We ran r2SCAN+rVV10 on the etch step (*N)2SiF2 + HF(g) + HF(g) → (*N)SiF3 + *NH + HF(g) (HF breaking the Si-N back bond, with a second HF as the proton's relay; once the site has reacted with 1 HF; the site also has a dative bond to *NH2) on β-Si3N4(0001) with 6.0 F and 6.0 NH per nm² (1.50 nm² cell) (remark: other bonds change too) and found that its change in outward dipole moment per cell after the reaction step and removal of any gaseous product, relative to the surface before the step is 0.03 e Å.

When In on Hf's site next to Si on Hf's site in monoclinic HfO2 (space group P21/c) (charge 0, spin 1/2, about C1 symmetry, nucleus: Hf with 7 O at 2.05 to 2.23 Å, 3.1 Å from the atom with the most spin) is calculated with HSE06 (remark: a lower, rearranged state exists), the spin-up minus spin-down electron count in the atom's Voronoi cell is -0.004 electrons and the d-projected spin magnetization within the atom's PAW sphere is -0.004 electrons.

When the complex formed by substitutional F on the C site and substitutional Sc on the Si site in 4H-SiC (space group #186) (4H polytype, charge +1, spin 1/2, on the hexagonal site of C and the quasi-cubic site of Si, about Cs symmetry, nucleus: Si with 4 C at 1.87 to 1.90 Å, 2.89 Å from the atom with the most spin) is calculated with r2SCAN on HSE06 geometries (remark: the isotropic part lacks core polarization), the ²⁹Si isotropic hyperfine coupling constant is -41.4 MHz and the silicon-29 dipolar hyperfine coupling constant (A∥ − A<sub>iso</sub>)/2 is -3.78 MHz.

When TiB<sub>2</sub> (space group #191) (AlB2-type structure, in tension along [0001], other stresses relaxed) is calculated with r2SCAN (remark: past the first instability in r2SCAN), the transverse strain ε<sub>⊥</sub> orthogonal to [2-1-10] and the load under an applied tensile strain of 27.5% is -1.9 %, the transverse strain ε<sub>⊥</sub> orthogonal to [2-1-10] and the load under an applied tensile strain of 30% is -2.0 %, the transverse strain ε<sub>⊥</sub> orthogonal to [2-1-10] and the load under an applied tensile strain of 32.5% is -2.1 %, the transverse strain ε<sub>⊥</sub> orthogonal to [2-1-10] and the load under an applied tensile strain of 35% is -2.2 %, the transverse strain ε<sub>⊥</sub> orthogonal to [2-1-10] and the load under an applied tensile strain of 37.5% is -2.4 % and the transverse strain ε<sub>⊥</sub> orthogonal to [2-1-10] and the load under an applied tensile strain of 40% is -2.5 %.

We ran ωB97M-V//r2SCAN+rVV10 on the ligand transfer F* + In(CH3)3 → CH3* + InF(CH3)2, which hands CH3 to a top Hf atom (originally bonded to 6 F) on (100) surface of HfF<sub>4</sub> (1.52 nm² cell) (remark: not checked against measurements) and found that its binding energy of the reactant on the surface before reaction (negative if bound) is -1.09 eV, its reaction energy ΔE = E(separated products) − E(separated reactants) is 1.00 eV, its energy of reaction from the isolated reactants to the adsorbed products, without desorption is -1.17 eV and its ΔE<sub>des</sub> of the gaseous product is 2.17 eV.

We ran HSE06 on F-doped amorphous In-Ga-O (one F_O, In:Ga = 1:5) (mean over 5 sites with 1 In + 2 Ga around the replaced O) (remark: a learned potential made the glass; not checked against measurements) and found that its Fermi level, counted upwards from the conduction band minimum, at which the ion takes two electrons and parts into a neutral O vacancy and a distant ion (charge +1) is 0.36 eV.

When Al(CH<sub>3</sub>)(NH<sub>2</sub>)Cl + NH<sub>3</sub> → Al(NH<sub>2</sub>)<sub>2</sub>Cl + CH<sub>4</sub> (gas-phase protonolysis) is calculated with PW6B95-D3(BJ)//ωB97X-D3(BJ), the Δ<sub>r</sub>H(298 K) is -84.5 kJ mol⁻¹.

We ran r2SCAN+rVV10 on the reaction O-Ru(C5H5)* + O3 → O-Ru(C5H5O3)* (oxidant's insertion; following O-H* + RuCp2 → O-Ru(C5H5)* + CpH; the grafted Ru is bonded to one O and one OH of the surface) on hydroxylated α-cristobalite SiO<sub>2</sub>(101) with 4.9 single silanols per nm² (1.63 nm² cell) (remark: not checked against measurements; a barrierless path may exist; a spin crossing wasn't calculated; its electronic state is in doubt; one determinant describes ozone poorly; the surface has already gained unpaired spins) and found that its surface reaction barrier from the adsorbed reactant, E<sub>act</sub> is 0.77 eV.

We ran PBEsol on tetragonal (P42/nmc) Hf<sub>0.5</sub>Zr<sub>0.5</sub>O<sub>2</sub> co-doped with 9.38 at.% Sc and 9.38 at.% P (cation basis) (stress-free, one quasi-random Hf13Zr13Sc3P3O64 cell) (remark: not checked against measurements; the tetragonal cell is distorted, and is tetragonal only on average) and found that its smallest of the three pseudocubic lattice parameters is 5.023 Å, its intermediate edge length of the pseudocubic cell is 5.105 Å and its longest pseudocubic lattice constant is 5.160 Å.

We ran transition-state theory on r2SCAN+rVV10 on a single Zn adatom on diamond(111):H with every top C atom bearing one H (remark: this method missed its lab check on barriers; a barrier under about 0.01 eV isn't resolved; the prefactor is assumed, and may be tenfold off; only a scale, as the barrier is under 3 kT) and found that its rate constant k<sub>hop</sub>(25 °C) per path, easiest direction is 5.7e+12 s⁻¹, its rate constant k<sub>hop</sub>(100 °C) per path, easiest direction is 7.3e+12 s⁻¹, its rate constant k<sub>hop</sub>(250 °C) per path, easiest direction is 1e+13 s⁻¹ and its rate constant k<sub>hop</sub>(400 °C) per path, easiest direction is 1.4e+13 s⁻¹.

We ran ωB97M-V/SMD//B3LYP-D4 on the reaction of SnF<sub>3</sub>-NHSn(OH)<sub>3</sub> (a model cluster for the oxidized tin nitride surface) with H<sub>2</sub>O<sub>2</sub> in water that breaks the Sn–N bond without O–O cleavage (3 further explicit waters, etchant at 1 mol/L, a path on which the metal first binds the new group) (remark: this method missed its lab check; includes the metal's uptake of water; the metal may hold too few waters; forms with a further bridge, which can be much lower, were left out) and found that its Gibbs energy ΔG of the post-reactive complex relative to the reactants at infinite separation (25 °C) is -171.8 kJ mol⁻¹.

When one He atom on free-standing monolayer h-BN with a 13-atom hole (the three rings about one B) whose 9 rim atoms each carry one H (in its physisorption well) is calculated with HSE06-D3(BJ) on r2SCAN+rVV10 geometries, the calculated HOMO–LUMO gap at the Γ point in a periodic sheet of 92 atoms is 5.73 eV.

When F on O's site next to F on O's site in rutile TiO2 (space group P42/mnm) (charge +1, spin 1/2, about C1 symmetry, nucleus: O with 3 Ti at 1.88 to 2.03 Å, 2.03 Å from the atom with the most spin) is calculated with HSE06 (remark: this charge is never the stable one), the isotropic hyperfine parameter a for ¹⁷O is 6.07 MHz, the A<sub>dip</sub>(¹⁷O) (A∥ = A<sub>iso</sub> + 2A_dip) is -2.64 MHz, the spin-up minus spin-down electron count in the atom's Voronoi cell is 0.014 electrons, the spin-up minus spin-down s occupation in the atom's PAW sphere is -0.001 electrons and the N<sub>p</sub>↑ − N<sub>p</sub>↓ in the atom's PAW sphere is -0.009 electrons.

We ran ωB97M-V//ωB97X-D3(BJ) on the SiHCl<sub>2</sub> + GeH<sub>3</sub>Cl abstraction channel of the gas-phase SiHCl<sub>3</sub> + GeH<sub>3</sub> reaction and found that its Eckart tunneling correction factor for the highest transition state at 100 °C is 1.1, its Eckart tunneling correction factor for the highest transition state at 200 °C is 1.1, its Eckart tunneling correction factor for the highest transition state at 300 °C is 1 and its Eckart tunneling correction factor for the highest transition state at 400 °C is 1.

When C on O's site next to Ti on Ga's site in beta-Ga2O3 (space group C2/m) (charge -1, on the O site with 4 Ga at 1.87 to 2.07 Å and the Ga site with 6 O at 1.94 to 2.07 Å) is calculated with r2SCAN (remark: such values missed their lab check), the average O 1s BE shift vs. the defect-free crystal in the initial-state approximation (2 atoms 3.1 Å from the defect centre, highest-valued of 3 groups at this distance) is -0.46 eV, the defect-induced change in the 1s binding energy of one oxygen atom 3.2 Å from the center of the defect (initial-state model, relative to the perfect crystal) is -0.54 eV, the initial-state O 1s BE shift vs. the perfect crystal (avg. of 2 atoms, 3.8 Å from defect center) is -0.49 eV and the defect-induced change in the 1s binding energy of one oxygen atom 4.0 Å from the center of the defect (initial-state model, relative to the perfect crystal) is -0.51 eV.

When Co(acac)3 adsorbed on Co/Si-terminated CoSi(100) precovered with 3.8 I per nm² (1.56 nm² cell, acac: acetylacetonate) is calculated with rev-vdW-DF2 (remark: the search may have missed a lower arrangement of the layer), the net atoms-in-molecules (AIM) charge of the adsorbate is -0.66 e, the work function change upon adsorption, ΔΦ is -1.25 eV and the highest-frequency harmonic mode of the adsorbate is 3120 1/cm.